DFT results

| compound | functional | formation energy referenced to the atom in crystalline Si [eV] | hop reaction energy (EFS − EIS) [eV] |
|---|---|---|---|
| Si hopping along O-Si⁴⁺-O at a Si(110)/SiO2 interface, model A (around 8: Si-O-Si 129° and 153°) at -4.0% strain | PET-MAD (a learned potential) | 4.01 | -0.487 |